Computed values

low-density a-InGaZnO4 (ρ = 4.75 g/cm³), In atom (neighbours O at 2.08, 2.08, 2.13, 2.15 and 2.52 Å; nearest metal Ga at 3.14 Å; 2.33 Å from the defect) at an O vacancy (charge +1; the missing O was bonded to 2 In and 1 Ga; nearest metals Ga at 1.7 Å, In at 2.3 Å, In at 2.3 Å, Ga at 3.3 Å and Zn at 3.3 Å) by HSE06 on r2SCAN geometries (remark: not checked against measurements; a learned potential made the glass; this method's Ga and In couplings were 30 to 70% too small in two measured radicals; the isotropic part lacks core polarization; this form is never the stable one in HSE06) → ¹¹⁵In isotropic hyperfine coupling constant 389 MHz, smallest-magnitude principal value of the ¹¹⁵In hyperfine tensor 381 MHz, principal ¹¹⁵In hyperfine coupling constant of intermediate magnitude 383 MHz, largest-magnitude eigenvalue of the In-115 hyperfine matrix 403 MHz
amorphous oxide with a metal composition of In:Ga:Zn = 1:2:1, In atom (neighbours O at 2.11, 2.19, 2.19, 2.26, 2.29 and 2.35 Å; nearest metal Ga at 3.12 Å; 4.2 Å from the defect) at an O vacancy holding one H (charge 0; as H on metal; the missing O was bonded to 1 In and 2 Ga; nearest metals In at 1.7 Å, Ga at 1.8 Å, In at 2.7 Å, Ga at 2.8 Å and Ga at 3.3 Å) by HSE06 on r2SCAN geometries (remark: not checked against measurements; a learned potential made the glass; it may ionize in a larger cell; this method's Ga and In couplings were 30 to 70% too small in two measured radicals; the isotropic part lacks core polarization; this form is never the stable one in HSE06) → ¹¹⁵In isotropic hyperfine coupling constant 136 MHz, smallest-magnitude principal value of the ¹¹⁵In hyperfine tensor 133 MHz, principal ¹¹⁵In hyperfine coupling constant of intermediate magnitude 134 MHz, largest-magnitude eigenvalue of the In-115 hyperfine matrix 142 MHz